Calculations on As3B5GaN3 (space group No. 8) with vdW-DF-cx (remark: doubtful: it includes the strain energy of another functional's geometry) yield a ΔE_f of -0.20 eV/atom.

Calculations on FeMn2P12 (space group No. 2) with PBE yield a ΔE_f of -0.36 eV/atom.

Calculations on ordered WSe0.5Te1.5 (space group No. 156) with rev-vdW-DF2 yield a ΔE_f of -0.16 eV/atom.

Calculations on RhIr5Al6 (space group P4/mmm) with PBEsol yield a ΔE_f of -0.97 eV/atom.